* Pt7Sb (Fm-3m): r²SCAN lowest optical-branch frequency at the BZ center (negative for an imaginary mode) 24.26 1/cm